Task: estimate the HISS result for N_O in amorphous In-Ga-Zn-O (In:Ga:Zn = 1:4:1) (at the oxygen site bound to gallium at 1.82 and 1.83 Å and to zinc at 2.02 Å before defect formation) (remark: a learned potential made the glass; not checked against measurements, and a related check on crystals missed; a single hole may be bound too weakly; one site in one model).
Answer: transition level ε(0/−) measured down from the CBM 0.83 eV and transition level ε(0/−) measured from the VBM 3.11 eV

Q: What does DD-PBE0 give for F_O in amorphous In-Ga-Zn-O (In:Ga:Zn = 2:2:1) (at the oxygen site bound to gallium at 1.83 and 1.99 Å and to indium at 2.14 Å before defect formation) (remark: a learned potential made the glass; not checked against measurements; one site in one model)?
A: The transition level ε(+/−) measured down from the CBM is -0.45 eV.

Q: What does r2SCAN give for F_O in amorphous In-Ga-Zn-O (In:Ga:Zn = 1:1:4) (O site with Ga–O = 1.86 Å, Zn–O = 2.06 Å and In–O = 2.09 Å before defect formation) (remark: a learned potential made the glass; not checked against measurements; one site in one model; may include the glass's own relaxation; in a larger cell the conduction band may take its electrons; includes a lasting rearrangement of the glass)?
A: The transition level ε(+/−) measured down from the CBM is -1.29 eV.

Task: estimate the r2SCAN result for interstitial oxygen in amorphous indium zinc oxide (In:Zn = 1:3) (at a site where it rests at charge 0 as a peroxide ion, with O bonded to Zn at 2.06 Å, Zn at 2.06 Å, In at 2.40 Å, and O bonded to Zn at 1.96 Å, Zn at 2.16 Å, Zn at 2.24 Å) (remark: a learned potential made the glass; not checked against measurements, and a related check on crystals missed; a single hole may be bound too weakly; one site in one model; includes a lasting rearrangement of the glass; a lower form of another sort isn't counted; the holes would rather be in the valence band).
Answer: transition level ε(−/2−) measured down from the CBM 1.35 eV and transition level ε(−/2−) measured from the VBM -0.35 eV

Task: estimate the HSE06 result for the nitrogen-on-oxygen substitutional defect in Ga2O3 (amorphous) (mean value over the sites) (remark: a learned potential made the glass; not checked against measurements, and a related check on crystals missed; a single hole may be bound too weakly).
Answer: transition level ε(+/0) measured down from the CBM 1.60 eV, transition level ε(0/−) measured down from the CBM 1.54 eV, transition level ε(+/0) measured from the VBM 1.95 eV and transition level ε(0/−) measured from the VBM 2.02 eV

Q: What does HISS give for O_i in a-In-Ga-Zn-O (In:Ga:Zn = 3:1:1) (at a site where it rests at charge 0 as a peroxide ion, with O bonded to Zn at 2.00 Å, In at 2.19 Å, In at 2.21 Å, and O bonded to In at 2.33 Å, In at 2.42 Å, Zn at 2.50 Å, In at 2.55 Å) (remark: a learned potential made the glass; not checked against measurements, and a related check on crystals missed; one site in one model)?
A: The transition level ε(0/2−) measured down from the CBM is 1.30 eV and the transition level ε(0/2−) measured from the VBM is 1.71 eV.

Q: What does HSE06 (relaxed in HSE06) give for interstitial molecular O2 in amorphous InGaZnO4 quenched at 270 K/ps (site beside a cavity, triplet O2 when q = 0, metal-bonded through only one O, O–In bond length 2.59 Å) (remark: a learned potential made the glass; not checked against measurements, and a related check on crystals missed; one site in one model)?
A: The transition level ε(0/2−) measured down from the CBM is 0.59 eV, the transition level ε(0/−) measured down from the CBM is 1.06 eV and the transition level ε(−/2−) measured down from the CBM is 0.13 eV.

Task: estimate the r2SCAN+rVV10 with spin–orbit coupling result for free-standing h-BN monolayer with an Sc adatom (remark: the electrons may not be bound; the conduction band edge is a weakly bound state; such values missed their lab check).
Answer: transition level ε(0/−) measured down from the CBM 0.29 eV

Task: estimate the HISS result for interstitial hydrogen in amorphous gallium zinc oxide (Ga:Zn = 1:2) (S7 (156-atom structural model)) (remark: a learned potential made the glass; not checked against measurements).
Answer: +1/-1 charge-state transition level measured downward from the CBM (each charge at its preferred site, non-hydride configurations excluded at -1) -0.21 eV and (+1/-1) charge transition level below the conduction band minimum, between the most stable site of each charge state -0.21 eV

Task: estimate the r2SCAN result for interstitial hydrogen in amorphous gallium zinc oxide (Ga:Zn = 1:5) (S7 (150-atom structural model)) (remark: a learned potential made the glass; not checked against measurements; the RPA puts such levels lower in energy).
Answer: +1/-1 charge-state transition level measured downward from the CBM (each charge at its preferred site, non-hydride configurations excluded at -1) -0.86 eV

Q: What does r2SCAN give for an interstitial O2 molecule in amorphous In-Ga oxide (In:Ga = 2:1) (at a site beside a void where it rests at charge 0 as a triplet O2 molecule, with O bonded to no metal, and O bonded to no metal) (remark: a learned potential made the glass; not checked against measurements, and a related check on crystals missed; one site in one model)?
A: The transition level ε(0/−) measured down from the CBM is -0.13 eV.

Q: What does HSE06 give for an O vacancy in amorphous In-Zn oxide (In:Zn = 1:1) (mean over 3 sites with 2 In + 1 Zn around the O site) (remark: a learned potential made the glass; not checked against measurements; the RPA puts such levels lower in energy; leaves out sites that trap nothing; some of its traps are shallow in r2SCAN, and may ionise in a larger cell)?
A: The transition level ε(2+/0) measured down from the CBM is -0.22 eV, the position of the +2/0 charge-state transition below the conduction band bottom, once each charge state has taken any downhill hop is -0.26 eV and the ε(+2/0) referenced downward from E_CBM, both charge states constrained to one site is -0.02 eV.